Compound  Space group  System  Method  Remark  Result
β-SrCN2  No. 166  (10-10) slab, 3.4 Å film  hybrid DFT (HSE06)  -  specific surface energy 0.7 J/m^2
Bi2O2Se  No. 15  (100) slab, 12.4 Å film  r2SCAN+D4  -  theoretical minimum direct energy gap 1.845 eV
ordered Ga0.6Al0.4P  No. 44  -  r2SCAN+D3(BJ)-ATM  doubtful: it includes the strain energy of another functional's geometry  E_f -0.6 eV/atom
MgHfBi  No. 129  -  DFT (r2SCAN)  -  a-axis lattice constant 4.354 angstrom; cell length c 7.559 angstrom; density ρ 9.541 g/cm^3; average nearest-neighbor distance 3.022 angstrom; minimum interatomic distance 2.994 angstrom